Simulation summary

| crystal | symmetry | case | functional | remark | direct multiphonon capture cross-section at 150 K (hole capture at charge 0) [cm²] | direct multiphonon capture cross-section at 450 K (hole capture at charge 0) [cm²] | direct multiphonon capture coefficient at 300 K (hole capture at charge 0) [cm³/s] | activation energy of the capture cross-section near 300 K (hole capture at charge 0) [eV] |
|---|---|---|---|---|---|---|---|---|
| beta-silicon nitride | No. 176 | interstitial gold atom (Au_i), spin state with total moment 0 μB for defect charge +1 and 1 μB for defect charge 0 | HSE06 + one-dimensional multiphonon theory | other routes probably dominate; such values missed their lab check badly, and real capture can be far faster | 2.1e-24 | 1.7e-23 | 4.8e-17 | 0.06 |
| wurtzite gallium(III) nitride | No. 186 | iridium substituting for gallium (IrGa), spin state with total moment 1 μB for defect charge +1 and 2 μB for defect charge 0 | HSE06 + one-dimensional multiphonon theory | from an extrapolated curve; other routes probably dominate; such values missed their lab check badly, and real capture can be far faster | 1.1e-21 | 3.3e-20 | 5.1e-14 | 0.10 |